Simulation summary

NbV2Si6 in C222, (001) slab, 6.4-Å-thick slab | PBEsol | mean density of states in a window of roughly ±0.2 eV centred on EF: 0.983 states/eV per atom
LiGaGe in P63mc | PBEsol (remark: doubtful) | mean density of states in a window of roughly ±0.2 eV centred on EF: 0.082 states/eV per atom
La3Mg in Pm-3m, (111) slab, 5.8-Å-thick slab | optB88-vdW | mean density of states in a window of roughly ±0.2 eV centred on EF: 1.425 states/eV per atom
hexagonal diplatinum silicide | vdW-DF2 | mean density of states in a window of roughly ±0.2 eV centred on EF: 0.211 states/eV per atom
NiGe (nickel monogermanide) in Pmmn, (010) slab, 5.0-Å-thick slab | PBEsol | mean density of states in a window of roughly ±0.2 eV centred on EF: 0.423 states/eV per atom
NbW in Cmmm, (100) slab, 9.6-Å-thick slab | PBEsol | mean density of states in a window of roughly ±0.2 eV centred on EF: 1.244 states/eV per atom
hexagonal molybdenum monophosphide, (11-20) slab, 11.2-Å-thick slab | r²SCAN | mean density of states in a window of roughly ±0.2 eV centred on EF: 0.641 states/eV per atom
Pd6GeSi2 in P-62m | PBEsol | mean density of states in a window of roughly ±0.2 eV centred on EF: 0.225 states/eV per atom